{"formula": "unsupported 6-cation-layer Hf0.5Zr0.5O2 (001) slab cleaved from the monoclinic P21/c phase", "case": "cations ordered in alternating Hf and Zr planes, 2 HF per surface, in-plane cell area 27 Å²", "xc": "HSE06 on r2SCAN+rVV10 geometries", "remark": "not checked against measurements; sensitive to the arrangement of H; the k-mesh can miss a band edge", "ionisation energy (face with the higher vacuum level) [eV]": 8.87, "ionisation energy (face with the lower vacuum level) [eV]": 7.57, "electron affinity (face with the higher vacuum level) [eV]": 3.34, "electron affinity (face with the lower vacuum level) [eV]": 2.05, "theoretical band gap (counting any surface states) [eV]": 5.5}
{"formula": "a free-standing (110) film of 4 cation layers cut from non-polar orthorhombic (Pbcn) ZrO2", "case": "indexed on a 5.0 × 5.6 × 5.2 Å cell, bare", "xc": "HSE06 on r2SCAN+rVV10 geometries", "remark": "not checked against measurements; the Pbcn crystal isn't quite a minimum; it may have no barrier to the lower form; only metastable; the k-mesh can miss a band edge", "ionisation energy (mean of both faces) [eV]": 6.88, "electron affinity (mean of both faces) [eV]": 1.59, "theoretical band gap (counting any surface states) [eV]": 5.3}
{"formula": "unsupported 4-cation-layer HfO2 (001) slab cleaved from the monoclinic P21/c phase", "case": "nothing adsorbed on either face", "xc": "one-shot HSE06 on r2SCAN+rVV10 orbitals and geometries", "remark": "this method missed its lab check; the k-mesh can miss a band edge", "ionisation energy (from the bulk band edge, mean of both faces) [eV]": 8.54}